Calculations on a single Mo adatom on Ta(110) with Al in a quarter of its top layer with transition-state theory on PBEsol with r2SCAN+rVV10's prefactor (remark: not checked against measurements; the added element's arrangement is assumed; the prefactor is assumed, and may be tenfold off) yield an adatom-surface atom exchange rate per path at 25 °C of 2.5e-12 s⁻¹, an adatom-surface atom exchange rate per path at 100 °C of 2e-07 s⁻¹, an adatom-surface atom exchange rate per path at 250 °C of 0.079 s⁻¹ and an adatom-surface atom exchange rate per path at 400 °C of 100 s⁻¹.

Calculations on gaseous SeO2(OH)2 (name: dihydroxodioxoselenium) with ωB97X-D3(BJ) yield a zero-point energy E_ZP of 0.969 eV, a smallest harmonic wavenumber of 184 cm^-1 and a highest harmonic frequency of 3801 cm^-1.

Calculations on one impact of a neutral 4 eV Xe atom on clean Pt(111) (incident at 45° from the normal, on a line that passes 1.61 Å from Pt at the top and 1.20 Å from Pt at the top, slab at 0 K) with r2SCAN molecular dynamics (remark: not checked against measurements; one trajectory, not a mean) yield an exit energy of the reflected Xe of 2.54 eV, an energy ratio E_1/E_0 of the scattered Xe projectile of 63.5 %, an angle of reflection θ_r of Xe relative to the normal of 62 degrees and a scattering angle θ of reflected xenon (from the direction of incidence) of 73 degrees.

Calculations on chlorine hopping between interstitial positions in CuAl2 [I4/mcm] (in the fastest direction, along [001], under 1 bar of Cl2, as if the solution stayed dilute and no compound formed) with RPBE + harmonic transition-state theory on rescaled r2SCAN geometries and vibrations (remark: not checked against measurements) yield a common logarithm of the permeability coefficient in atoms per metre per second at 100 °C of -11.9, a common logarithm of the permeability coefficient in atoms per metre per second at 400 °C of 1.3 and a common logarithm of the permeability coefficient in atoms per metre per second at 800 °C of 7.4.

Calculations on WAs2 [C2/m] (r2SCAN structure, axes b < c < a) with PBEsol + Boltzmann transport with a constant mean free path (remark: not checked against measurements) yield a [ρ(B) − ρ(0)]/ρ(0) (orbital, B ⊥ J, mean of three axes, Bλ = 100 T nm) of 1.5 %, a [ρ(B) − ρ(0)]/ρ(0) (orbital, B ⊥ J, mean of three axes, Bλ = 1000 T nm) of 54 %, a longitudinal Lorentz-force magnetoresistance Δρ/ρ_0 (three-axis mean, B × mean free path = 100 T nm) of 0.79 % and a longitudinal Lorentz-force magnetoresistance Δρ/ρ_0 (three-axis mean, B × mean free path = 1000 T nm) of 24 %.

With transition-state theory on optB88-vdW//r2SCAN+rVV10, we obtain for the reaction [C4H9S]* + MoO2Cl2 → Cl* + [C4H9S]MoO2Cl at a full inhibitor layer of butanethiol (bound by BuSH + OH* → C4H9S* + H2O; 5.2 per nm²), less one molecule per cell, on a-InGaZnO4 (6.9 OH/nm²) (1.16 nm² cell, gas at 10 Pa) (remark: not checked against measurements; an unconfirmed saddle; one patch of a glass that a learned potential made; the slab has a lower form; with estimated vibrations) an Arrhenius activation energy of the reaction from the adsorbed state at 400 °C of 0.18 eV, a base-10 logarithm of the unimolecular rate constant from the adsorbed state in s⁻¹ at 400 °C of 11.8, a log10(k_−1/s⁻¹) for the reverse step at 400 °C of 10.7 and a base-10 logarithm of the reactive sticking coefficient, 400 °C of -1.5.

Calculations on AlCl3 adsorbed on the bare (0001) facet of Re (coverage 0.95 per nm², intact) with r2SCAN+rVV10 yield a shortest bond from adsorbate Cl to surface Re of 2.74 Å, a shortest bond from adsorbate Al to surface Re of 2.67 Å and a maximum adsorption-induced Al–Cl bond length change of 0.105 Å.

With hybrid DFT (HSE06), we obtain for hydrogen interstitial (H_i) in amorphous In2O3 (mean over sites, Fermi level at the conduction band minimum, against ½H2) (remark: a learned potential made the glass; not checked against measurements) a ΔE_f (charge +1) of -1.39 eV and a formation energy in charge state -1 (hydride configurations only for charge -1) of 1.52 eV.

Calculations on a free-standing TiO2(001) thin film (rutile, P42/mnm, 10 cation layers) (at +2% biaxial strain, bare) with r2SCAN on r2SCAN+rVV10 geometries (remark: not checked against measurements) yield a specific surface energy (mean of both faces, relative to the equally strained crystal) of 1.41 J m⁻² and an abs(E_vac(top face) − E_vac(bottom face)) of 0.03 eV.

With r2SCAN+rVV10, we obtain for the reaction P-O + H2 → P-H + H-O of one molecule with one P-O bond in phosphosilicate glass (P/Si molar ratio 0.125, simulated as Si32P4O74) (at one 1.58 Å bond picked for a low transition state, with the attacked P bonded to 4 O, and the leaving O to 1 P and 1 Si at an angle of 143° to the bond) (remark: this method missed its lab check on reaction energies; the glass is a bond-switching model) a free energy change of the reaction at 25 °C with every gaseous species at 1 bar of 0.58 eV, a free energy change of the reaction at 400 °C with every gaseous species at 1 bar of 1.06 eV and a free energy change of the reaction at 900 °C with every gaseous species at 1 bar of 1.71 eV.

Calculations on an ordered monolayer of the carboxylic acid C12H24O2 (R-COOH → RCOO* + ½ H2, R = undecyl) on clean Co(0001) (3.81 molecules per nm², 1 per cell) with BEEF-vdW on rev-vdW-DF2 geometries (remark: this kind of calculation missed its lab check; such changes were mostly too negative) yield a Φ_coated − Φ_uncoated of -1.15 eV.

With DFT-PBEsol, we obtain for Pd5SnSi [P4/mmm] (r2SCAN structure) an average Fermi velocity of 7.01 ×10⁵ m/s.

Calculations on the gas-phase dissociative ionization e⁻ + AlH(NHMe) → AlH⁺ + NHMe + 2 e⁻ with CCSD(T)//ωB97X-D3(BJ) (remark: not checked against measurements) yield a thermodynamic threshold energy at 0 K of 11.05 eV.

With harmonic transition-state theory on rev-vdW-DF2, we obtain for the splitting of surface-bound Si2H6 into 2 surface-bound SiH3 fragments on rhodium(111) with a pre-existing chlorine coverage of 6.0 atoms per nm² (1.01 nm² cell) (remark: this method missed its lab check on clean surfaces' barriers; a bond is so stretched that an adsorbate may be little more than its pieces; an adsorbed state may be short-lived; the path may rise further; only an estimate, as no saddle converged; further bonds break past the saddle) a log10 of the reverse rate constant in s⁻¹ at 300 °C, per site at unit coverages of -15.5.

Calculations on a free-standing (100) film of 4 cation layers cut from polar orthorhombic (Pca21) ZrO2 (polar axis c, in-plane lattice relaxed, with areas as cut, bare) with r2SCAN+rVV10 (remark: not checked against measurements) yield a mean M–(μ_2-O) bond distance on the face with the lower vacuum energy level of 2.01 Å, an average Bader charge Q_B of oxygen with 2 neighbouring cations at the face where the vacuum level is lower of -1.26 e, a mean M–(μ_3-O) bond distance on the face with the lower vacuum energy level of 2.11 Å, an average Bader charge Q_B of oxygen with 3 neighbouring cations at the face where the vacuum level is lower of -1.34 e, a mean M–(μ_4-O) bond distance on the face with the lower vacuum energy level of 2.23 Å and an average Bader charge Q_B of oxygen with 4 neighbouring cations at the face where the vacuum level is lower of -1.36 e.

With PBE0-D3(BJ), we obtain for gaseous ZnCl(NEtMe) a Zn-L bond length (L bound through Cl) of 2.075 Å, a Zn-L bond length (L bound through N) of 1.793 Å, a q_IAO of the central Zn of 1.33 e and a QTAIM charge on the central Zn of 1.08 e.

Calculations on the metal atom (of those within 4 Å) whose 1s level changes most at interstitial H (charge +1) in a-In–Ga–Zn–O with cation ratio In:Ga:Zn = 4:2:3 with HSE06 ΔSCF on r2SCAN geometries (remark: not checked against measurements; a learned potential made the glass; some sites aren't minima in HSE06; some sites include a lasting rearrangement of the glass) yield a 1-standard-deviation spread of the In 3d XPS chemical shift over the 9 sites at which that atom is indium of 0.33 eV.

With hybrid DFT (HSE06), we obtain for Ni on B's site in BN [F-43m] (in its lowest form at each charge) (remark: it may have changed its form; not checked against measurements) a formation energy at +1% strain under [110] uniaxial stress relative to the unstrained crystal, charge state -1, energetically most favourable orientation, Fermi level at the valence band maximum of -293 meV.

With transition-state theory on HSE06-D3(BJ)//r2SCAN+rVV10 with a CCSD(T) cluster correction, we obtain for the etch step (*O)3Si(CH3) + H2O(g) → (*O)2Si(CH3)(OH) + *OH (H2O breaking the Si-O back bond) on a-SiO2 with 4.1 Si-CH3 groups/nm² (at the Si that starts bonded to O at 1.61, O at 1.64, O at 1.66 and C at 1.84 Å, whose 1.66 Å bond breaks, 1.45 nm² cell) (remark: r2SCAN+rVV10 missed its lab check on barriers; may include the release of crowding strain; one patch of a glass that a learned potential made; one site of one small amorphous model) a log₁₀ of the barrier-crossing rate (s⁻¹ per free site) from the gas phase at 25 °C and 1 Torr of -20.7, a log₁₀ of the barrier-crossing rate (s⁻¹ per free site) from the gas phase at 250 °C and 1 Torr of -10.8, a log₁₀ of the barrier-crossing rate (s⁻¹ per free site) from the gas phase at 600 °C and 1 Torr of -5.3, a common logarithm of the rate coefficient in s⁻¹ for crossing the barrier from the adsorbed state at 25 °C of -17.0, a common logarithm of the rate coefficient in s⁻¹ for crossing the barrier from the adsorbed state at 250 °C of -4.7 and a common logarithm of the rate coefficient in s⁻¹ for crossing the barrier from the adsorbed state at 600 °C of 1.8.

With DD-RSH-CAM, we obtain for the zinc interstitial in B4C [Cm] a Zn–B nearest-neighbour bond length for charge +2 of 2.01 Å, a Zn–B nearest-neighbour bond length for charge 0 of 1.95 Å and a Zn–B nearest-neighbour bond length for charge -2 of 1.96 Å.

Calculations on a Zn atom (with a share of the trapped electrons; neighbours O at 1.96, 2.01 and 2.06 Å; nearest metal Zn at 2.48 Å; 3.6 Å from the defect) at interstitial H (charge -1; as a hydroxyl; nearest metals Zn at 2.4 Å, Zn at 2.5 Å, In at 2.6 Å, Zn at 2.7 Å and In at 2.9 Å) in amorphous In-Zn mixed oxide with a molar In-to-Zn ratio of 1:5 with DFT (r2SCAN) (remark: a learned potential made the glass; it may ionize in a larger cell; metals trap two of the electrons, and in HSE06 such forms are almost never as stable as charge +1) yield a defect-induced increase in the s-electron population of the atom's sphere of 0.05.

With transition-state theory on r2SCAN+rVV10, we obtain for the reaction toluidine → C7H8N* + H* (by N-H scission; toluidine = p-toluidine) on clean Mo(110) (1.12 nm² cell, gas at 10 Pa) (remark: this method missed its lab check on sticking probabilities; with estimated vibrations) a log10(ν / s⁻¹) of the reaction out of the adsorbed state at 250 °C of 12.6 and a base-10 logarithm of the unimolecular rate constant from the adsorbed state in s⁻¹ at 250 °C of 5.2.

With transition-state theory on rev-vdW-DF2//r2SCAN+rVV10, we obtain for the reaction [C2H5O]* + Ru(dmbd)(CO)3 → [C2H5O]Ru(dmbd)(CO)2* + CO (Ru(dmbd)(CO)3 = tricarbonyl(2,3-dimethylbutadiene)ruthenium) at a full inhibitor layer of ethanol (bound by EtOH → C2H5O* + ½ H2; 5.7 per nm²) on clean Ru(0001) (1.57 nm² cell, gas at 10 Pa) (remark: not checked against measurements; a spectator ligand has slipped on or left its metal; an unconfirmed saddle; with estimated vibrations) a base-10 logarithm of the unimolecular rate constant from the adsorbed state in s⁻¹ at 250 °C of -10.7.

Calculations on a Si dangling bond (backed by three Si, a centre of the Pb family) near the interface of SiO2 on a Si(111) substrate (0.9 Å into the Si from interface 2) with TASK (remark: one site in one model; shallow levels aren't counted) yield a q(E_F = E_VBM), Si of 0.00 e and a q at E_F = E_CBM of Si of -1 e.

Calculations on a 6-atom Mo cluster on monolayer 1T-HfS2 (lowest flat-lying form) with r2SCAN+rVV10 (remark: the program warned about an electronic state; the flat form isn't level) yield a shortest Mo-Mo distance in the cluster of 2.16 Å, a distance to the nearest surface S atom of 2.32 Å, a Σq_Bader over the cluster atoms of 2.15 e, a sum of the Hirshfeld spin moments of the cluster atoms of 0.1 μ_B and a cluster–support adhesion energy, E_adh (gas-phase cluster fixed in the adsorbed geometry as reference, positive for binding) of 9.34 eV.

Calculations on the reaction HfI4 → HfI3* + I* at a full inhibitor layer of acetic acid (bound by AcOH → C2H3O2* + ½ H2; 7.4 per nm²), less one molecule per cell, on bare W(110) (1.48 nm² cell, gas at 10 Pa) with transition-state theory on rev-vdW-DF2//r2SCAN+rVV10 (remark: not checked against measurements; the inhibitors move aside, over an unknown barrier; the product can fall back, so it assumes a further step that takes 1 s; with estimated vibrations) yield a log10 of the net rate per site in s⁻¹ at 150 °C, for this reaction in the absence of competing ones of -28.8, a log10 of the net rate per site in s⁻¹ at 250 °C, for this reaction in the absence of competing ones of -26.0 and a log10 of the net rate per site in s⁻¹ at 350 °C, for this reaction in the absence of competing ones of -24.1.

Calculations on gaseous CrCp2 with PBE0-D3(BJ) (remark: a ground state's spin is unsure) yield a closest Cr-C separation between the central atom and its ligands of 2.117 Å, a longest Cr-C bond length, centre to ligand of 2.208 Å, a q_IAO of the central Cr of 0.97 e and a QTAIM charge on the central Cr of 1.15 e.

Calculations on the H3PO4-promoted aqueous-phase hydrolysis of the Si-O linkage in the Si(OH)2F-OSiH3 cluster representing SiO2 (3 further explicit waters, etchant at 1 mol/L, associative path) with r2SCAN-D4/SMD//B3LYP-D4 (remark: this method missed its lab check) yield a G(reactant complex) − G(separated reactants) at 25 °C of 15.1 kJ/mol, a Gibbs free energy of the first transition state (Si-O bond formation) relative to the separated reactants at 25 °C of 47.9 kJ/mol, a Gibbs free energy of the first intermediate (adduct) relative to the separated reactants at 25 °C of 42.4 kJ/mol, a Gibbs free energy change from the isolated reactants to the second transition state (hydrogen transfer) at 25 °C of 36.4 kJ/mol, a second-intermediate free energy referenced to the free reactants (adduct, 25 °C) of 39.2 kJ/mol and a Gibbs free energy change at 25 °C from the isolated reactants to the third transition state (transfer of hydrogen) of 39.1 kJ/mol.

Calculations on the etch step (*Si)3SiBr + H2O(g) → (*Si)2SiBr(OH) + *SiH (H2O breaking the Si-Si back bond) on Si(111) with a monolayer of Br (one on each outermost Si atom) (1.15 nm² cell) with transition-state theory on HSE06-D3(BJ)//r2SCAN+rVV10 with a ωB97M-V cluster correction (remark: r2SCAN+rVV10 missed its lab check on barriers; a higher saddle may lie on the way) yield a log₁₀ of the barrier-crossing rate (s⁻¹ per free site) from the gas phase at 25 °C and 1 Torr of -44.2, a log₁₀ of the barrier-crossing rate (s⁻¹ per free site) from the gas phase at 250 °C and 1 Torr of -24.5 and a log₁₀ of the barrier-crossing rate (s⁻¹ per free site) from the gas phase at 600 °C and 1 Torr of -13.9.

Calculations on CH3NH2 adsorbed on N-terminated ε-TaN(10-11) with detailed balance with unit sticking on r2SCAN+rVV10//rev-vdW-DF2 (remark: the same calculation in rev-vdW-DF2 missed its lab check on binding energies) yield a lg(k_des/s⁻¹) at T = 200 °C of -4.2, a lg(k_des/s⁻¹) at T = 300 °C of -0.7 and a lg(k_des/s⁻¹) at T = 400 °C of 1.8.

Calculations on an F atom (bonded to Al of the surface) of reacted SF4 (split into F2OS (with O from the slab, with no bond to the surface), HF (with H from the slab, with no bond to the surface) and F (on Al)) on a-Al2O3 (7.2 OH/nm²) (coverage 0.90 per nm²) with PBEsol ΔSCF on r2SCAN+rVV10 geometries (remark: not checked against measurements; one small patch, and a learned potential made the glass; the surface is metastable, as it has a lower form; other products may be lower) yield a F 1s core-electron binding energy (CEBE) shift referenced to the mean CEBE of the inequivalent F atoms attached to S in an isolated SF4 molecule of -3.93 eV.

Calculations on the formation of Si(ONH2)(SiH3)3 and H2 from NH2OH and SiH(SiH3)3 in aqueous solution (undissociated molecules at 1 mol/L in pure water, no explicit solvent) with ωB97M-V/C-PCM//B3LYP-D4 (remark: checked against only a few measurements) yield a Gibbs free energy of reaction at 25 °C of -35.1 kJ/mol.